Simulation summary

With transition-state theory on rev-vdW-DF2//r2SCAN+rVV10, we obtain for the reaction GeCl4(g) + H* → GeCl3* + HCl(g) (exchange with a surface group; the two bonds swap partners) at a surface Si atom on (110)-oriented Si surface capped with H atoms (1.25 nm² surface cell) (remark: not checked against measurements) a log10 of the rate constant of crossing the barrier in s⁻¹ (from the adsorbed state, 800 °C) of 3.4. Calculations on the reaction Cl* + H* → HCl(g) (recombinative desorption) at two neighbouring atoms of a step's edge (Ge-Cl and Ge-H) on Si(001)-(2×1) with SB steps lacking rebonded edge atoms and H passivation away from the reaction site (surface cell area 4.73 nm²) with transition-state theory on HSE06-D3(BJ)//r2SCAN+rVV10 with a ωB97M-V cluster correction (remark: r2SCAN+rVV10 missed its lab check on barriers; a spin crossing wasn't calculated; a state with two lone dangling bonds may have a lower, spin-polarized form; the products lie above the transition state; the saddle may be that of another motion) yield a log10 of the rate constant of crossing the barrier in s⁻¹ (400 °C) of -2.6, a log10 of the rate constant of crossing the barrier in s⁻¹ (600 °C) of 1.3, a log10 of the rate constant of crossing the barrier in s⁻¹ (800 °C) of 3.7 and a log10 of the rate constant of crossing the barrier in s⁻¹ (1000 °C) of 5.4. Calculations on the reaction O-SiH3* + H2O + H2O → O-SiH2(OH)* + H2 + H2O (co-reactant's ligand exchange; following O-H* + SiH3(NiPr2) → O-SiH3* + HNiPr2; the grafted Si is bonded to one O of the surface) on α-cristobalite SiO2(101) with 4.9 single silanols per nm² (1.63 nm² cell) with transition-state theory on HSE06-D3(BJ)//r2SCAN+rVV10 (remark: r2SCAN+rVV10 missed its lab check on barriers; a higher saddle may lie on the way) yield a log10 of the rate constant of crossing the barrier in s⁻¹ (from the adsorbed state, 100 °C) of -5.6, a log10 of the rate constant of crossing the barrier in s⁻¹ (from the adsorbed state, 200 °C) of -2.0, a log10 of the rate constant of crossing the barrier in s⁻¹ (from the adsorbed state, 300 °C) of 0.2 and a log10 of the rate constant of crossing the barrier in s⁻¹ (from the adsorbed state, 400 °C) of 1.8.